formula	symmetry	case	functional	remark	result
Rb2Ga2PbSn	P4mm, #99	-	PBEsol	doubtful	reflectivity R(λ = 589 nm) 37.20 %; extinction coefficient at 589 nm 1.779
Sn6S2PoTe3	C2/m, #12	+2.25% uniaxial strain along [010], other dimensions held	PBEsol	-	reflectivity R(λ = 589 nm) 72.45 %; refractive index at a wavelength of 589 nm 3.555; extinction coefficient at 589 nm 5.556; refractive index at a wavelength of 193 nm 1.288; extinction coefficient at 193 nm 1.891
Cu2GeAs2	I-42d, #122	-	OFR2	-	reflectivity R(λ = 589 nm) 53.01 %; refractive index at a wavelength of 589 nm 5.109; extinction coefficient at 589 nm 2.484; refractive index at a wavelength of 193 nm 1.348; extinction coefficient at 193 nm 2.485
NbTi2Si3C6	P3m1, #156	-	r2SCAN+rVV10	-	reflectivity R(λ = 589 nm) 37.18 %; refractive index at a wavelength of 589 nm 3.903; extinction coefficient at 589 nm 0.901; refractive index at a wavelength of 193 nm 1.730; extinction coefficient at 193 nm 1.776
PtNO2F6	Cmmm, #65	-	r2SCAN+D3(BJ)	-	reflectivity R(λ = 589 nm) 15.37 %; refractive index at a wavelength of 589 nm 2.195; extinction coefficient at 589 nm 0.409; refractive index at a wavelength of 193 nm 1.945; extinction coefficient at 193 nm 0.537
Al2GaSb2As	I4mm, #107	-	LAK	-	reflectivity R(λ = 589 nm) 60.45 %; refractive index at a wavelength of 589 nm 4.376; extinction coefficient at 589 nm 3.918; refractive index at a wavelength of 193 nm 0.930; extinction coefficient at 193 nm 2.479
ScPd2Li	Fm-3m, #225	-	PBEsol	-	reflectivity R(λ = 589 nm) 52.56 %; refractive index at a wavelength of 589 nm 2.209; extinction coefficient at 589 nm 2.886; refractive index at a wavelength of 193 nm 1.052; extinction coefficient at 193 nm 2.068
InLaPd2	R-3m, #166	-	PBEsol	-	reflectivity R(λ = 589 nm) 46.77 %; refractive index at a wavelength of 589 nm 2.117; extinction coefficient at 589 nm 2.489; refractive index at a wavelength of 193 nm 1.267; extinction coefficient at 193 nm 1.799
Sb2TeO6	Cmce, #64	-	TASK	-	reflectivity R(λ = 589 nm) 15.58 %; refractive index at a wavelength of 589 nm 2.304; extinction coefficient at 589 nm 0.024; refractive index at a wavelength of 193 nm 2.645; extinction coefficient at 193 nm 1.098
Hf3SnSe8	R-3m	-	BEEF-vdW	-	reflectivity R(λ = 589 nm) 34.88 %; refractive index at a wavelength of 589 nm 2.968; extinction coefficient at 589 nm 1.577; refractive index at a wavelength of 193 nm 1.917; extinction coefficient at 193 nm 2.236
Sc4FePd	P4/mmm, #123	on the lattice of Sc4FeCo	BEEF-vdW	-	reflectivity R(λ = 589 nm) 48.35 %; refractive index at a wavelength of 589 nm 2.709; extinction coefficient at 589 nm 2.688; refractive index at a wavelength of 193 nm 0.861; extinction coefficient at 193 nm 2.117
A15 Mo3Si	Pm-3n	+3% biaxial strain in the (001) plane, other dimensions held	rMS-RPBEl	-	reflectivity R(λ = 589 nm) 60.33 %; refractive index at a wavelength of 589 nm 4.454; extinction coefficient at 589 nm 3.893; refractive index at a wavelength of 193 nm 1.625; extinction coefficient at 193 nm 2.811